Simulation summary

single H atom bound to the Si-terminated tetragonal WSi₂(112) slab already carrying 4.8 Cl adatoms per nm², supercell area of 1.24 nm² | rev-vdW-DF2 | Bader net charge Q_ads: -0.28 e | ΔWF on adsorption: -0.04 eV | ω_max of the adsorbate (harmonic): 1857 cm-1
bare tetragonal SrTiO3(001), TiO2-ended, ordered monolayer of the thiol C12H26S (R-SH → RS* + H*, R = dodecyl, H* on a surface anion) | rev-vdW-DF2 (remark: not checked against measurements; a small difference, which magnifies errors; at one density or more, protons moved, so the layer isn't quite the equation's product) | grafting energy per additional molecule between grafting densities of 3.30 and 4.95 nm⁻² (negative = favourable): -2.1 eV
TiSi₂ (Fddd), Y replacing Ti (Y_Ti), element-rich limits at μi = μi(pure element) or where a vacancy formation energy reaches zero, other compounds neglected | DFT-r2SCAN (remark: not checked against measurements) | defect formation energy of dissolved Y, Ti-rich chemical potentials, bulk Y reference: 2.32 eV | defect formation energy of dissolved Y, Si-rich chemical potentials, bulk Y reference: 0.73 eV
(111) face of bare rhodium, ordered monolayer of the thiol C7H8S (R-SH → RS* + ½ H2, R = benzyl), 3.22 × 10¹⁴ molecules/cm², 1 per cell | optB88-vdW on rev-vdW-DF2 geometries (remark: not checked against measurements; noisy by about 0.05 eV) | WF of the uncoated surface: 5.47 eV